First-principles data

RPA@r2SCAN predicts that ZrRhPdCu intermetallic (Pmmm) has an E_f of -0.65 eV/atom.